DFT results

## TiW2CuCo8 (P3m1)
DFT-PBEsol results
mean atomic volume: 11.4 Å3/atom